At the PBE0-D3(BJ)//ωB97X-D3(BJ) level, the gas-phase dissociative ionization e⁻ + Cu(acac)(PF3) → Cu(PF3)⁺ + acac + 2 e⁻ (acac: acetylacetonato) (remark: not checked against measurements) shows a reaction threshold energy from thermochemistry at 0 K of 10.88 eV.

At the PBE0-D3(BJ)//ωB97X-D3(BJ) level, the gas-phase dissociative electron attachment e⁻ + AlMe2Et → AlMe2⁻ + C2H5 (remark: not checked against measurements) shows a reaction threshold energy from thermochemistry at 0 K of 2.33 eV.

At the PBE0-D3(BJ)//ωB97X-D3(BJ) level, the dissociative attachment process e + ReO$_{2}$Cl → Cl⁻ + ReO$_{2}$ in the gas phase (remark: not checked against measurements) shows a reaction threshold energy from thermochemistry at 0 K of 1.15 eV.

At the PBE0-D3(BJ)//ωB97X-D3(BJ) level, dissociative ionization of gaseous LiF by electron impact to give Li + F⁺ + 2 e⁻ (remark: not checked against measurements) shows a reaction threshold energy from thermochemistry at 0 K of 23.04 eV.

According to ωB97M-V//ωB97X-D3(BJ), the gas-phase dissociative electron attachment e⁻ + Si(SiMe3)Cl3 → SiCl3⁻ + SiMe3 (remark: not checked against measurements) has a reaction threshold energy from thermochemistry at 0 K of 0.64 eV.

According to PBE0-D3(BJ)//ωB97X-D3(BJ), the fragmentation of gaseous AlH(NCO) into AlH and NCO⁻ upon electron capture (remark: not checked against measurements) has a reaction threshold energy from thermochemistry at 0 K of 0.50 eV.

At the ωB97M-V//ωB97X-D3(BJ) level, dissociative electron attachment to gas-phase HfOF yielding HfO⁻ + F (remark: not checked against measurements) shows a reaction threshold energy from thermochemistry at 0 K of 5.19 eV.

According to r2SCAN-D4//ωB97X-D3(BJ), the gas-phase dissociative ionization e⁻ + Ir(O2CH) → Ir + O2CH⁺ (rearranged) + 2 e⁻ (remark: not checked against measurements; a ground state's spin is unsure) has a reaction threshold energy from thermochemistry at 0 K of 10.87 eV.

According to PBE0-D3(BJ)//ωB97X-D3(BJ), the gas-phase dissociative electron attachment e⁻ + Nb(O)Me3 → Nb(O)Me2⁻ + CH3 (remark: not checked against measurements; a ground state's spin is unsure) has a reaction threshold energy from thermochemistry at 0 K of 2.05 eV.

According to ωB97M-V//ωB97X-D3(BJ), dissociative electron attachment to gas-phase GeH$_{3}$(SH) yielding GeH$_{2}$(SH)⁻ + H (remark: not checked against measurements) has a reaction threshold energy from thermochemistry at 0 K of 1.34 eV.

According to CCSD(T)//ωB97X-D3(BJ), the gas-phase dissociative ionization e⁻ + PH2(tBu) → PH2⁺ + tBu + 2 e⁻ (remark: not checked against measurements) has a reaction threshold energy from thermochemistry at 0 K of 12.60 eV.

According to PBE0-D3(BJ)//ωB97X-D3(BJ), the H⁻ + GeFCl⁺ ion-pair channel of gas-phase GeHFCl under electron impact (remark: not checked against measurements) has a reaction threshold energy from thermochemistry at 0 K of 11.21 eV.